DFT results

| Crystal | Space group | System | Method | Remark | Electron affinity [eV] | measured |
|---|---|---|---|---|---|---|
| Ga3AlPSb3 | P3m1 | (11-20) surface, 4.2 Å film | HSE06 | - | 3.55 | - |
| (010)-oriented ordered Cd₀.₂₅Zn₀.₇₅Te surface | Cm | slab thickness = 6.5 Å | r²SCAN | - | 3.52 | - |
| Ge | P43212 | (100) surface, 14.8 Å film, hydrogen-capped | r²SCAN | - | 3.81 | - |
| barium lead fluoride (Ba₂PbF₆) | Immm | (100)-oriented surface, slab thickness = 8.6 Å | LDA | - | 0.73 | - |
| (101̄0)-oriented Ca₃STe₂ surface | P6₃/mmc | slab thickness = 11.0 Å | PBEsol+D3(BJ) | doubtful: the cells may differ in a second way, such as a distortion that only some of them made, so their differences needn't come from the stated change | 3.61 | - |
| PoBiBr | P3m1 | atomically thin sheet, 2-layer-thick film | HSE06+D3(BJ) | doubtful | 3.67 | - |
| (010)-oriented In₅NP₂As₂ surface | Cm | slab thickness = 8.2 Å | PBEsol | - | 4.24 | - |
| chalcopyrite AgInSe2 | I-42d | (110) surface, 10.7 Å film | HSE06 | - | 4.39 | - |
| Al5P2As2Sb | R3m | (11-20) surface, 6.0 Å film | LDA | - | 5.14 | - |
| (100)-oriented α-V₂O₅ surface | - | slab thickness = 7.1 Å | LDA | - | 6.00 | V2O5 (Pmmn): electron affinity = 6.46 eV |
| Na2Li2SrP2 | R-3m | (11-20) surface, 11.1 Å film | PBEsol | - | 2.65 | - |
| SnS2 | I-42d | (110) surface, 10.1 Å film | optB88-vdW | - | 5.14 | SnS2 (P-3m1): electron affinity = 4.16 eV (single crystal, 300 K, slight surface contamination, possible band bending, XPS and IPES) |
| rubidium potassium technetium oxide (Rb₂KTcO₄) | I4̄ | (100)-oriented surface, slab thickness = 9.5 Å | HSE06 | - | 2.22 | - |
| aragonite (CaCO₃) | - | (001)-oriented surface, slab thickness = 11.9 Å | HISS | - | 0.59 | - |
| (100)-oriented ordered GaP₀.₈As₀.₂ surface | I4̄m2 | slab thickness = 5.8 Å | PBEsol | - | 5.05 | - |
| (001)-oriented rock-salt NaCl surface | - | slab thickness = 14.0 Å | HSE06@PBE | - | 1.32 | NaCl (Fm-3m): electron affinity = 0.5 eV |